Relaxed structures from a DFT study of the aqueous cleavage of the Si-N bond of Si(OH)-NH at a corner of the cage Si4(NH)6, whose other corners bear H (a cluster model of silicon nitride) by H3PO4; 3 further explicit waters

They can include metastable forms and fragments. Learned potentials proposed many of the starting structures.

An intermediate (19 H, 6 N, 8 O, 1 P and 4 Si atoms, singlet), relaxed in B3LYP-D4 in a continuum of water:
38
pbc="F F F"
O 1.572 -0.771 -2.215
Si 1.096 -0.458 -0.657
N 1.769 -1.089 0.803
Si 0.812 -1.702 2.104
N -0.509 -0.546 2.302
Si -1.615 -0.351 0.988
N -2.176 -1.898 0.507
Si -0.961 -3.095 0.251
N 0.044 -3.185 1.64
N 0.103 -2.328 -0.981
N -0.587 0.255 -0.384
O 1.919 1.054 -0.608
P 1.72 2.603 -0.352
O 2.255 2.844 1.134
O 0.224 2.879 -0.391
O 2.595 3.384 -1.278
O -1.975 0.335 -2.818
O 0.674 1.951 3.05
O -0.963 2.867 -2.839
H 2.122 -0.064 -2.585
H 2.531 -0.491 1.131
H 1.598 -1.828 3.339
H -1.016 -0.688 3.184
H -2.685 0.622 1.232
H -3.053 -1.976 -0.011
H -1.495 -4.387 -0.201
H 0.578 -4.048 1.765
H -0.39 -2.194 -1.872
H -0.445 1.297 -0.3
H 0.897 -2.937 -1.209
H 1.644 2.495 1.852
H -0.531 2.93 -1.947
H -1.539 -0.173 -3.519
H -1.141 0.157 -1.274
H -0.059 2.571 3.19
H 0.245 1.105 2.769
H -1.606 3.592 -2.863
H -1.654 1.266 -2.935

An intermediate (19 H, 6 N, 8 O, 1 P and 4 Si atoms, singlet), relaxed in B3LYP-D4 in a continuum of water:
38
pbc="F F F"
O 0.547 2.109 1.234
Si -0.144 0.89 0.367
N -0.294 -0.02 2.342
Si -0.904 -1.694 2.517
N 0.138 -2.639 1.52
Si 0.279 -2.101 -0.122
N -1.342 -1.977 -0.755
Si -2.487 -1.008 0.169
N -2.461 -1.652 1.779
N -1.841 0.594 0.156
N 0.902 -0.461 -0.13
O -0.267 1.463 -3.658
P 0.751 1.778 -2.495
O 1.446 3.064 -2.779
O 1.736 0.549 -2.4
O -0.039 1.79 -1.168
O 2.679 -0.186 2.913
O -1.417 -0.861 -3.381
O 1.602 4.213 -0.222
H 0.898 2.863 0.698
H 0.674 0.058 2.687
H -0.931 -2.141 3.919
H 0.933 -3.105 1.959
H 1.131 -3.007 -0.907
H -1.713 -2.909 -0.974
H -3.832 -1.047 -0.428
H -3.243 -1.395 2.385
H -2.205 1.149 -0.621
H 1.771 -0.438 0.415
H -0.723 0.56 -3.561
H 2.528 4.377 0.011
H 1.492 -0.001 -1.556
H 3.057 0.451 2.288
H -0.851 0.654 2.876
H 2.854 -1.05 2.507
H -1.01 -1.519 -3.966
H 1.625 3.893 -1.154
H -1.338 -1.242 -2.467

An intermediate (19 H, 6 N, 8 O, 1 P and 4 Si atoms, singlet), relaxed in B3LYP-D4 in a continuum of water:
38
pbc="F F F"
O 0.465 2.161 1.244
Si -0.195 0.94 0.364
N -0.319 0.02 2.304
Si -0.954 -1.645 2.541
N 0.103 -2.609 1.574
Si 0.223 -2.166 -0.078
N -1.367 -1.981 -0.73
Si -2.523 -0.996 0.171
N -2.499 -1.611 1.791
N -1.879 0.605 0.139
N 0.917 -0.484 -0.064
O -0.154 1.505 -3.657
P 0.891 1.73 -2.466
O 1.473 3.106 -2.645
O 1.855 0.566 -2.401
O -0.005 1.708 -1.168
O 2.732 -0.343 2.14
O -1.344 -0.868 -3.419
O 1.422 4.276 -0.19
H 0.806 2.929 0.714
H 0.64 0.107 2.662
H -0.975 -2.04 3.957
H 0.903 -3.051 2.03
H 1.103 -3.034 -0.868
H -1.755 -2.888 -1.011
H -3.859 -1.057 -0.441
H -3.296 -1.38 2.387
H -2.225 1.133 -0.665
H 1.698 -0.485 0.631
H -0.601 0.609 -3.598
H 2.328 4.507 0.062
H 1.364 -0.246 -0.992
H 3.449 0.306 2.063
H -0.874 0.71 2.822
H 3.174 -1.172 2.385
H -0.922 -1.541 -3.975
H 1.493 3.911 -1.112
H -1.297 -1.231 -2.502

A reactant or product on its own (13 H, 6 N, 5 O, 1 P and 4 Si atoms, singlet), relaxed in B3LYP-D4 in a continuum of water:
29
pbc="F F F"
N 2.163 1.949 -1.907
Si 2.116 0.805 -0.67
N 1.109 1.35 0.616
Si 0.631 0.331 1.958
N 1.378 -1.179 1.546
Si 0.804 -1.958 0.138
N 1.252 -0.747 -1.18
N -0.901 -2.044 0.184
Si -1.982 -0.916 0.905
O -3.284 -1.619 1.602
O -2.718 -0.009 -0.267
P -2.16 0.951 -1.435
O -3.328 1.514 -2.165
O -1.465 2.16 -0.628
O -1.1 0.204 -2.202
N -1.076 0.067 1.975
H 1.328 2.407 -2.27
H 2.939 1.988 -2.565
H 3.485 0.372 -0.354
H 1.19 2.35 0.818
H 1.074 0.889 3.244
H 1.643 -1.785 2.326
H 1.455 -3.228 -0.198
H 1.805 -1.207 -1.918
H -1.34 -2.65 -0.515
H 0.348 -0.438 -1.652
H -0.604 1.913 -0.216
H -3.13 -2.224 2.343
H -1.631 0.756 2.488
